Formula	Case	Method	Remark	C-Hf distance of the newly formed bond in the product [angstrom]
F-terminated m-HfO2(-111) (18.3 F nm⁻²)	ligand transfer F* + Zn(C2H5)2 → C2H5* + ZnF(C2H5), which hands C2H5 to a top Hf atom (originally bonded to 5 F and 3 O), periodic surface cell, 1.31 nm² in area	r2SCAN+rVV10	the starting site has a lower form; the surface is metastable, as it has a lower form	2.20
a-HfOF2	ligand transfer F* + AlCl(CH3)2 → CH3* + AlFCl(CH3), which hands CH3 to a top Hf atom (originally bonded to 6 F), periodic surface cell, 1.39 nm² in area	r2SCAN+rVV10	one site of one small amorphous model	2.16